crystal, system, theory, remark, activation barrier (from the adsorbed state) [eV], transition-state energy (relative to the separated reactants) [eV], reverse barrier (from the adsorbed products) [eV]
α-cristobalite SiO₂(101) slab with 4.9 single Si–OH groups per square nanometer of surface, "reaction O-Si(SiCl3)Cl2* + NH3 → O-SiCl2(NH2)* + SiHCl3 (co-reactant's ligand exchange; following O-H* + Si2Cl6 → O-Si(SiCl3)Cl2* + HCl; the grafted Si is bonded to one O of the surface; SiCl3 = trichlorosilyl), 1.63 nm² surface cell", HSE06-D3(BJ)//r2SCAN+rVV10 with a ωB97M-V cluster correction, r2SCAN+rVV10 missed its lab check on barriers, 1.03, 0.38, 1.55